Simulation summary

With GGA-PBEsol, we obtain for Fe$_{3}$Pt intermetallic (space group P6$_{3}$/mmc) a density of states N(E) averaged over approximately E$_{F}$ ± 0.4 eV of 1.290 states/eV per atom, a spin polarization ratio near the Fermi energy of -26.88 % and a largest local magnetic moment (spin contribution) of 2.622 Bohr magnetons. When Fe3Pt (Cu3Au type, Pm-3m) is measured, the ordered moment is 2.7 μB (for Fe, 4.2 K, atomically ordered).
With PET-OMat-S (machine-learned potential), we obtain for the V$_\text{Au}^{0}$ defect (site 4 of 4) in Au$_{4}$CuInSn$_{6}$ intermetallic (space group R3) (24-atom cell, chemical potentials of the pure elements) a defect formation enthalpy ΔH$_{f}$ of 0.79 eV.
Calculations on the V$_\text{Ca}^{0}$ defect in calcium lanthanum aluminum nitride (Ca$_{2}$LaAlN) (space group P4/mmm) (30-atom cell, chemical potentials of the pure elements) with TM (remark: doubtful: it includes the strain energy of another functional's geometry) yield a defect formation enthalpy ΔH$_{f}$ of 2.55 eV.
With r²SCAN+rVV10+SOC, we obtain for the Sn$_\text{Pb}^{0}$ defect (site 5 of 5) in Pb$_{5}$SnS$_{5}$Te (space group P3m1) (36-atom cell, chemical potentials of the pure elements) a defect formation enthalpy ΔH$_{f}$ of 0.18 eV.